DFT results

## Cu6GaSi (P-6m2)
DFT (r2SCAN) results
mean Bader basin volume (Cu): 11.5 Å³
mean Bader basin volume (Ga): 12.5 Å³
mean Bader basin volume (Si): 13.7 Å³

## Y3NiPd2 intermetallic (P4/mmm, no. 123)
DFT (r2SCAN) results
mean Bader basin volume (Y): 15.6 Å³
mean Bader basin volume (Ni): 23.6 Å³
mean Bader basin volume (Pd): 26.8 Å³

## aluminogermanate sodalite Na4Al3Ge3O12Br
DFT (r2SCAN) results
mean Bader basin volume (Na): 9.6 Å³
mean Bader basin volume (Al): 3.6 Å³
mean Bader basin volume (Ge): 8.0 Å³
mean Bader basin volume (O): 19.8 Å³
mean Bader basin volume (Br): 54.8 Å³

## Rb2Zn3BeF12 (R-3m)
DFT (r2SCAN) results
mean Bader basin volume (Rb): 27.9 Å³
mean Bader basin volume (Zn): 7.5 Å³
mean Bader basin volume (Be): 1.4 Å³
mean Bader basin volume (F): 13.8 Å³